| compound | space group | method | result |
|---|---|---|---|
| silver iodate | P6₃ | r²SCAN | cell length a 5.913 Å; lattice constant c 5.579 Å |
| ordered Ga₀.₈Al₀.₂P | Imm2 | PET-MAD-S 1.6 (machine-learned potential) | E_form -0.56 eV atom⁻¹ |